Relaxed structures from a DFT study of cyclo[C(CH2CH3)CH2CH2CH2CH2] adsorbed on Rh(100)

They can include metastable forms and reference structures, such as a clean host or a free molecule. Learned potentials proposed many of the starting structures, and made any amorphous part.

A slab (C7H13Rh80), relaxed in rev-vdW-DF2 with the first 48 atoms held:
100
Lattice="10.7803 0 0 0 10.7803 0 0 0 25" pbc="T T F"
Rh 0 0 6
Rh 2.695 0 6
Rh 5.39 0 6
Rh 8.085 0 6
Rh 0 2.695 6
Rh 2.695 2.695 6
Rh 5.39 2.695 6
Rh 8.085 2.695 6
Rh 0 5.39 6
Rh 2.695 5.39 6
Rh 5.39 5.39 6
Rh 8.085 5.39 6
Rh 0 8.085 6
Rh 2.695 8.085 6
Rh 5.39 8.085 6
Rh 8.085 8.085 6
Rh 1.347 1.347 7.906
Rh 4.043 1.347 7.906
Rh 6.738 1.347 7.906
Rh 9.433 1.347 7.906
Rh 1.347 4.043 7.906
Rh 4.043 4.043 7.906
Rh 6.738 4.043 7.906
Rh 9.433 4.043 7.906
Rh 1.347 6.738 7.906
Rh 4.043 6.738 7.906
Rh 6.738 6.738 7.906
Rh 9.433 6.738 7.906
Rh 1.347 9.433 7.906
Rh 4.043 9.433 7.906
Rh 6.738 9.433 7.906
Rh 9.433 9.433 7.906
Rh 0 0 9.811
Rh 2.695 0 9.811
Rh 5.39 0 9.811
Rh 8.085 0 9.811
Rh 0 2.695 9.811
Rh 2.695 2.695 9.811
Rh 5.39 2.695 9.811
Rh 8.085 2.695 9.811
Rh 0 5.39 9.811
Rh 2.695 5.39 9.811
Rh 5.39 5.39 9.811
Rh 8.085 5.39 9.811
Rh 0 8.085 9.811
Rh 2.695 8.085 9.811
Rh 5.39 8.085 9.811
Rh 8.085 8.085 9.811
Rh 1.348 1.348 11.726
Rh 6.742 1.344 11.735
Rh 9.429 1.346 11.733
Rh 4.042 1.35 11.726
Rh 1.351 4.043 11.726
Rh 4.041 4.041 11.726
Rh 6.738 4.044 11.73
Rh 9.433 4.043 11.727
Rh 1.345 6.74 11.734
Rh 4.043 6.738 11.73
Rh 6.741 6.742 11.745
Rh 9.428 6.741 11.748
Rh 1.341 9.426 11.736
Rh 4.041 9.431 11.729
Rh 6.741 9.43 11.745
Rh 9.43 9.434 11.746
Rh 0.018 0.015 13.546
Rh 5.37 0.007 13.544
Rh 0.01 5.372 13.543
Rh 5.382 5.383 13.547
Rh 8.089 0.029 13.588
Rh 2.695 2.695 13.555
Rh 5.392 2.696 13.555
Rh 8.085 2.707 13.551
Rh 10.779 2.696 13.553
Rh 2.696 5.391 13.554
Rh 8.091 5.383 13.566
Rh 0.007 8.091 13.585
Rh 2.705 8.084 13.556
Rh 5.388 8.085 13.557
Rh 2.694 10.778 13.552
Rh 8.084 8.107 13.667
H 10.231 7.527 15.361
H 8.521 10.473 15.491
H 8.118 5.494 15.721
H 6.273 7.166 15.826
C 8.171 8.331 15.795
H 6.792 9.986 15.83
C 7.844 9.784 16.102
C 9.568 7.871 16.232
C 7.184 7.335 16.433
C 8.005 6.072 16.679
H 10.155 8.665 16.713
H 10.187 5.89 17.008
C 9.368 6.617 17.108
H 7.551 5.375 17.399
H 6.837 7.741 17.405
C 8.072 10.251 17.551
H 7.768 0.522 17.653
H 9.128 10.175 17.846
H 9.32 6.926 18.168
H 7.471 9.654 18.253

A slab (C7H13Rh80), relaxed in rev-vdW-DF2 with the first 48 atoms held:
100
Lattice="10.7803 0 0 0 10.7803 0 0 0 25" pbc="T T F"
Rh 0 0 6
Rh 2.695 0 6
Rh 5.39 0 6
Rh 8.085 0 6
Rh 0 2.695 6
Rh 2.695 2.695 6
Rh 5.39 2.695 6
Rh 8.085 2.695 6
Rh 0 5.39 6
Rh 2.695 5.39 6
Rh 5.39 5.39 6
Rh 8.085 5.39 6
Rh 0 8.085 6
Rh 2.695 8.085 6
Rh 5.39 8.085 6
Rh 8.085 8.085 6
Rh 1.347 1.347 7.906
Rh 4.043 1.347 7.906
Rh 6.738 1.347 7.906
Rh 9.433 1.347 7.906
Rh 1.347 4.043 7.906
Rh 4.043 4.043 7.906
Rh 6.738 4.043 7.906
Rh 9.433 4.043 7.906
Rh 1.347 6.738 7.906
Rh 4.043 6.738 7.906
Rh 6.738 6.738 7.906
Rh 9.433 6.738 7.906
Rh 1.347 9.433 7.906
Rh 4.043 9.433 7.906
Rh 6.738 9.433 7.906
Rh 9.433 9.433 7.906
Rh 0 0 9.811
Rh 2.695 0 9.811
Rh 5.39 0 9.811
Rh 8.085 0 9.811
Rh 0 2.695 9.811
Rh 2.695 2.695 9.811
Rh 5.39 2.695 9.811
Rh 8.085 2.695 9.811
Rh 0 5.39 9.811
Rh 2.695 5.39 9.811
Rh 5.39 5.39 9.811
Rh 8.085 5.39 9.811
Rh 0 8.085 9.811
Rh 2.695 8.085 9.811
Rh 5.39 8.085 9.811
Rh 8.085 8.085 9.811
Rh 1.345 1.348 11.726
Rh 4.045 1.349 11.73
Rh 6.738 1.347 11.73
Rh 9.435 1.349 11.726
Rh 1.347 4.042 11.726
Rh 4.05 4.049 11.736
Rh 6.736 4.045 11.734
Rh 9.433 4.039 11.726
Rh 1.349 6.741 11.733
Rh 4.041 6.74 11.746
Rh 6.734 6.742 11.747
Rh 9.432 6.738 11.728
Rh 1.352 9.428 11.736
Rh 4.045 9.429 11.746
Rh 6.733 9.43 11.745
Rh 9.432 9.433 11.73
Rh 2.688 0.021 13.545
Rh 8.093 0.009 13.546
Rh 2.681 5.371 13.546
Rh 8.103 5.38 13.544
Rh 5.391 0.002 13.559
Rh 0.001 2.695 13.555
Rh 2.698 2.696 13.552
Rh 5.392 2.686 13.556
Rh 8.084 2.694 13.554
Rh 5.385 5.383 13.585
Rh 10.779 5.392 13.553
Rh 2.665 8.084 13.591
Rh 8.091 8.079 13.565
Rh 10.768 8.085 13.551
Rh 10.779 10.778 13.555
Rh 5.367 8.085 13.666
H 5.968 5.946 15.371
H 3.009 7.558 15.469
H 7.959 8.179 15.699
C 5.13 7.993 15.792
H 3.428 9.313 15.803
H 6.207 9.941 15.827
C 3.662 8.269 16.082
C 5.64 6.617 16.239
C 6.083 9.019 16.43
C 7.383 8.255 16.663
H 4.873 6.02 16.755
H 7.667 6.081 16.955
C 6.906 6.864 17.086
H 8.063 8.735 17.381
H 5.668 9.343 17.406
C 3.184 8.037 17.526
H 2.12 8.301 17.609
H 3.297 6.988 17.833
H 6.624 6.883 18.153
H 3.746 8.669 18.23

A slab (C7H13Rh80), relaxed in rev-vdW-DF2 with the first 48 atoms held:
100
Lattice="10.7803 0 0 0 10.7803 0 0 0 25" pbc="T T F"
Rh 0 0 6
Rh 2.695 0 6
Rh 5.39 0 6
Rh 8.085 0 6
Rh 0 2.695 6
Rh 2.695 2.695 6
Rh 5.39 2.695 6
Rh 8.085 2.695 6
Rh 0 5.39 6
Rh 2.695 5.39 6
Rh 5.39 5.39 6
Rh 8.085 5.39 6
Rh 0 8.085 6
Rh 2.695 8.085 6
Rh 5.39 8.085 6
Rh 8.085 8.085 6
Rh 1.347 1.347 7.906
Rh 4.043 1.347 7.906
Rh 6.738 1.347 7.906
Rh 9.433 1.347 7.906
Rh 1.347 4.043 7.906
Rh 4.043 4.043 7.906
Rh 6.738 4.043 7.906
Rh 9.433 4.043 7.906
Rh 1.347 6.738 7.906
Rh 4.043 6.738 7.906
Rh 6.738 6.738 7.906
Rh 9.433 6.738 7.906
Rh 1.347 9.433 7.906
Rh 4.043 9.433 7.906
Rh 6.738 9.433 7.906
Rh 9.433 9.433 7.906
Rh 0 0 9.811
Rh 2.695 0 9.811
Rh 5.39 0 9.811
Rh 8.085 0 9.811
Rh 0 2.695 9.811
Rh 2.695 2.695 9.811
Rh 5.39 2.695 9.811
Rh 8.085 2.695 9.811
Rh 0 5.39 9.811
Rh 2.695 5.39 9.811
Rh 5.39 5.39 9.811
Rh 8.085 5.39 9.811
Rh 0 8.085 9.811
Rh 2.695 8.085 9.811
Rh 5.39 8.085 9.811
Rh 8.085 8.085 9.811
Rh 1.347 1.35 11.733
Rh 4.044 1.346 11.728
Rh 6.735 1.346 11.728
Rh 9.435 1.348 11.732
Rh 1.342 4.048 11.748
Rh 4.041 4.042 11.729
Rh 6.738 4.043 11.731
Rh 9.436 4.045 11.744
Rh 1.345 6.736 11.744
Rh 4.043 6.737 11.728
Rh 6.741 6.734 11.735
Rh 9.433 6.737 11.743
Rh 1.347 9.433 11.733
Rh 4.043 9.436 11.727
Rh 6.738 9.433 11.729
Rh 9.438 9.429 11.736
Rh 2.705 2.689 13.548
Rh 8.078 2.682 13.547
Rh 2.714 8.091 13.544
Rh 0.001 0.008 13.556
Rh 2.694 0.001 13.556
Rh 5.39 -0.001 13.556
Rh 8.088 0.001 13.554
Rh 5.39 2.697 13.555
Rh 10.771 2.692 13.564
Rh 2.697 5.395 13.554
Rh 5.378 5.389 13.554
Rh 8.069 5.383 13.571
Rh 5.389 8.082 13.553
Rh 8.069 8.097 13.554
Rh 10.776 8.099 13.576
Rh 10.762 5.412 13.662
H 0.391 7.678 15.444
H 8.449 5.116 15.496
H 1.752 4.41 15.822
C 10.67 5.515 15.793
H 0.303 3.388 15.895
H 8.518 7.505 15.975
C 0.743 4.339 16.277
C 9.206 5.462 16.269
C 0.409 6.879 16.264
H 1.468 6.854 16.564
C 8.861 6.854 16.81
H 9.089 4.684 17.045
C 10.203 7.372 17.332
H 10.231 8.463 17.466
H 8.059 6.841 17.561
C 0.912 4.225 17.801
H 1.533 3.349 18.038
H 1.414 5.112 18.215
H 10.729 4.102 18.317
H 10.442 6.902 18.301

A slab (C7H13Rh80), relaxed in rev-vdW-DF2 with the first 48 atoms held:
100
Lattice="10.7803 0 0 0 10.7803 0 0 0 25" pbc="T T F"
Rh 0 0 6
Rh 2.695 0 6
Rh 5.39 0 6
Rh 8.085 0 6
Rh 0 2.695 6
Rh 2.695 2.695 6
Rh 5.39 2.695 6
Rh 8.085 2.695 6
Rh 0 5.39 6
Rh 2.695 5.39 6
Rh 5.39 5.39 6
Rh 8.085 5.39 6
Rh 0 8.085 6
Rh 2.695 8.085 6
Rh 5.39 8.085 6
Rh 8.085 8.085 6
Rh 1.347 1.347 7.906
Rh 4.043 1.347 7.906
Rh 6.738 1.347 7.906
Rh 9.433 1.347 7.906
Rh 1.347 4.043 7.906
Rh 4.043 4.043 7.906
Rh 6.738 4.043 7.906
Rh 9.433 4.043 7.906
Rh 1.347 6.738 7.906
Rh 4.043 6.738 7.906
Rh 6.738 6.738 7.906
Rh 9.433 6.738 7.906
Rh 1.347 9.433 7.906
Rh 4.043 9.433 7.906
Rh 6.738 9.433 7.906
Rh 9.433 9.433 7.906
Rh 0 0 9.811
Rh 2.695 0 9.811
Rh 5.39 0 9.811
Rh 8.085 0 9.811
Rh 0 2.695 9.811
Rh 2.695 2.695 9.811
Rh 5.39 2.695 9.811
Rh 8.085 2.695 9.811
Rh 0 5.39 9.811
Rh 2.695 5.39 9.811
Rh 5.39 5.39 9.811
Rh 8.085 5.39 9.811
Rh 0 8.085 9.811
Rh 2.695 8.085 9.811
Rh 5.39 8.085 9.811
Rh 8.085 8.085 9.811
Rh 4.039 1.344 11.725
Rh 6.742 1.345 11.723
Rh 4.039 4.04 11.728
Rh 6.743 4.041 11.727
Rh 1.352 6.737 11.72
Rh 4.047 6.737 11.727
Rh 6.736 6.736 11.727
Rh 9.431 6.733 11.724
Rh 1.345 9.44 11.726
Rh 4.042 9.43 11.725
Rh 6.736 9.426 11.723
Rh 9.432 9.433 11.724
Rh 1.33 1.369 11.774
Rh 9.444 1.359 11.755
Rh 1.342 4.036 11.752
Rh 9.441 4.03 11.752
Rh 5.397 2.691 13.544
Rh 10.776 5.426 13.547
Rh 0.001 8.083 13.545
Rh 2.713 10.751 13.547
Rh 8.068 10.764 13.54
Rh 5.393 0.002 13.551
Rh 2.74 2.721 13.565
Rh 8.059 2.694 13.56
Rh 2.7 5.403 13.551
Rh 5.392 5.387 13.554
Rh 8.08 5.393 13.552
Rh 2.691 8.079 13.551
Rh 5.39 8.086 13.554
Rh 8.087 8.081 13.552
Rh 10.773 10.738 13.551
Rh 0.033 2.608 13.852
H 10.422 4.017 14.989
H 2.513 2.294 15.633
H 8.257 2.126 15.686
H 9.825 0.263 15.883
H 1.983 0.601 15.876
C 0.372 2.035 15.878
C 10.754 3.456 16.062
C 1.798 1.644 16.208
H 0.777 4.14 16.367
C 10.047 1.169 16.485
C 8.842 2.103 16.641
H 8.799 4.319 16.642
C 9.466 3.48 16.892
H 8.135 1.789 17.422
H 10.378 0.806 17.477
C 2.174 1.788 17.69
H 3.234 1.535 17.832
H 2.022 2.82 18.041
H 9.759 3.579 17.952
H 1.58 1.115 18.325

A slab (C7H13Rh80), relaxed in rev-vdW-DF2 with the first 48 atoms held:
100
Lattice="10.7803 0 0 0 10.7803 0 0 0 25" pbc="T T F"
Rh 0 0 6
Rh 2.695 0 6
Rh 5.39 0 6
Rh 8.085 0 6
Rh 0 2.695 6
Rh 2.695 2.695 6
Rh 5.39 2.695 6
Rh 8.085 2.695 6
Rh 0 5.39 6
Rh 2.695 5.39 6
Rh 5.39 5.39 6
Rh 8.085 5.39 6
Rh 0 8.085 6
Rh 2.695 8.085 6
Rh 5.39 8.085 6
Rh 8.085 8.085 6
Rh 1.347 1.347 7.906
Rh 4.043 1.347 7.906
Rh 6.738 1.347 7.906
Rh 9.433 1.347 7.906
Rh 1.347 4.043 7.906
Rh 4.043 4.043 7.906
Rh 6.738 4.043 7.906
Rh 9.433 4.043 7.906
Rh 1.347 6.738 7.906
Rh 4.043 6.738 7.906
Rh 6.738 6.738 7.906
Rh 9.433 6.738 7.906
Rh 1.347 9.433 7.906
Rh 4.043 9.433 7.906
Rh 6.738 9.433 7.906
Rh 9.433 9.433 7.906
Rh 0 0 9.811
Rh 2.695 0 9.811
Rh 5.39 0 9.811
Rh 8.085 0 9.811
Rh 0 2.695 9.811
Rh 2.695 2.695 9.811
Rh 5.39 2.695 9.811
Rh 8.085 2.695 9.811
Rh 0 5.39 9.811
Rh 2.695 5.39 9.811
Rh 5.39 5.39 9.811
Rh 8.085 5.39 9.811
Rh 0 8.085 9.811
Rh 2.695 8.085 9.811
Rh 5.39 8.085 9.811
Rh 8.085 8.085 9.811
Rh 1.35 1.349 11.727
Rh 4.038 1.348 11.726
Rh 6.733 1.348 11.72
Rh 9.434 1.352 11.724
Rh 1.342 4.044 11.727
Rh 4.046 4.045 11.728
Rh 1.343 6.741 11.723
Rh 4.046 6.741 11.725
Rh 1.349 9.439 11.723
Rh 4.043 9.435 11.725
Rh 6.74 9.425 11.726
Rh 9.433 9.432 11.724
Rh 6.743 4.05 11.752
Rh 9.424 4.054 11.752
Rh 6.755 6.716 11.774
Rh 9.421 6.726 11.756
Rh 8.085 0.002 13.545
Rh 8.089 2.659 13.547
Rh 2.688 5.394 13.544
Rh 0.017 8.102 13.54
Rh 5.372 8.114 13.547
Rh 5.394 0.006 13.551
Rh 10.778 0.004 13.552
Rh 0.005 2.692 13.552
Rh 2.693 2.698 13.554
Rh 5.385 2.682 13.55
Rh 0.025 5.391 13.56
Rh 5.344 5.364 13.565
Rh 2.692 8.083 13.551
Rh 8.092 8.128 13.552
Rh 2.695 10.779 13.554
Rh 8.052 5.476 13.852
H 8.45 4.069 14.987
H 5.567 5.78 15.626
H 10.601 5.973 15.685
C 7.707 6.047 15.877
H 6.09 7.475 15.877
H 9.023 7.829 15.884
C 8.113 4.628 16.061
C 6.279 6.431 16.204
H 7.314 3.94 16.367
C 8.807 6.92 16.484
H 10.073 3.777 16.642
C 10.017 5.993 16.64
C 9.402 4.613 16.891
H 10.723 6.311 17.42
H 8.473 7.279 17.477
C 5.897 6.278 17.684
H 4.837 6.529 17.824
H 9.109 4.511 17.952
H 6.048 5.243 18.029
H 6.49 6.945 18.326
